Calculated properties

* alpha-UO2(OH)2, conduction electrons: r²SCAN + SOC (remark: The electrons are so heavy that they may hop rather than move in bands, which the calculation assumes) maximum PF/τ at 300 K 9.9 ×10¹⁰ W/(m K² s), maximum PF/τ at 600 K 12 ×10¹⁰ W/(m K² s), maximum PF/τ at 900 K 11 ×10¹⁰ W/(m K² s)